First-principles data

With rev-vdW-DF2, we obtain for Hf3W (Immm) (in the Ta3W lattice) a calculated E_g of 0.00 eV. With vdW-DF-cx, we obtain for Ca2P3Pt7Zr (I-4m2) a calculated E_g of 0.00 eV.